DFT results

| Compound | Functional | Remark | Thermochemical threshold at 0 K [eV] |
|---|---|---|---|
| the gas-phase dissociative ionization e⁻ + ScCl2(OEt) → ScCl(OEt) + Cl⁺ + 2 e⁻ | B2GP-PLYP-D3(BJ)//ωB97X-D3(BJ) | not checked against measurements | 18.16 |